yttrium dicarbide (YC₂) in P6/mmm (on the lattice of YB2) was studied in PBE, where its mean density of states in a window of roughly ±0.2 eV centred on EF equals 0.451 states/eV per atom.

manganese monoarsenide (MnAs) in P6₃/mmc was studied in LDA, where its mean density of states in a window of roughly ±0.2 eV centred on EF equals 0.783 states/eV per atom, its average Fermi velocity equals 3.181 10⁵ m/s, its near-EF spin polarization equals -19.16 % and its largest single-site spin moment (m_max) equals 2.375 Bohr magnetons. When it is measured, the ordered moment is 2.7 μB (powder, for Mn, 293 K, form factor extrapolated to H = 0, neutron diffraction).

CaFe₂HfO₆ in R32 (at 1.5 GPa) was studied in PBEsol, where its mean density of states in a window of roughly ±0.2 eV centred on EF equals 0.498 states/eV per atom, its near-EF spin polarization equals -63.12 % and its largest single-site spin moment (m_max) equals 2.488 Bohr magnetons.

MgAgSb in F-43m was studied in PBE, where its mean density of states in a window of roughly ±0.2 eV centred on EF equals 0.163 states/eV per atom and its average Fermi velocity equals 7.206 10⁵ m/s.

ReSn2S6 in P-3m1 was studied in rVV10, where its mean density of states in a window of roughly ±0.2 eV centred on EF equals 0.274 states/eV per atom, its near-EF spin polarization equals 51.97 % and its largest single-site spin moment (m_max) equals 0.649 Bohr magnetons.

Within LAK, ZrPtAs2Cl2 in P2/m (at 6 GPa) is found to have a mean density of states in a window of roughly ±0.2 eV centred on EF of 0.293 states/eV per atom.

GeBiGaSe₄ in I4̄m2 was studied in r2SCAN, where its mean density of states in a window of roughly ±0.2 eV centred on EF equals 0.219 states/eV per atom.

Within WC, hexagonal hafnium diboride (-3% uniaxial strain along [0001]) is found to have a mean density of states in a window of roughly ±0.2 eV centred on EF of 0.099 states/eV per atom.

Within rev-vdW-DF2, Ga₂Se₂Te in R3̄m is found to have a mean density of states in a window of roughly ±0.2 eV centred on EF of 0.301 states/eV per atom.

Within optB88-vdW, Sc₃PbC in Pm3̄m (-0.75% biaxial strain in the (001) plane) is found to have a mean density of states in a window of roughly ±0.2 eV centred on EF of 0.524 states/eV per atom.

Within LDA, platinum (Pt) in Im3̄m is found to have a mean density of states in a window of roughly ±0.2 eV centred on EF of 0.959 states/eV per atom and an average Fermi velocity of 6.826 10⁵ m/s.

W₂ZnAl in P4/mmm was studied in PW91, where its mean density of states in a window of roughly ±0.2 eV centred on EF equals 0.651 states/eV per atom and its average Fermi velocity equals 5.443 10⁵ m/s.

Within LDA, Cu2ZnSnO4 in P-3m1 (-1.5% biaxial strain in the (0001) plane, other dimensions held) is found to have a mean density of states in a window of roughly ±0.2 eV centred on EF of 0.544 states/eV per atom.

TaNi₃ in Pmmn (-3.6% uniaxial strain along [010]) was studied in PBE, where its mean density of states in a window of roughly ±0.2 eV centred on EF equals 0.592 states/eV per atom, its strain energy per atom equals 17.19 meV per atom and its σ (uniaxial, tension positive) equals -12.89 GPa.

Within rSCAN, PtNi₂PdGe₂Si₂ in Pm (on the lattice of PtCoNi2Ge2Si2) is found to have a mean density of states in a window of roughly ±0.2 eV centred on EF of 0.225 states/eV per atom.

Hf₂TiSe₄Te₂ in P3m1 (+1.6% biaxial strain in the (0001) plane) was studied in PBE+D3(BJ) (remark: doubtful), where its mean density of states in a window of roughly ±0.2 eV centred on EF equals 0.228 states/eV per atom.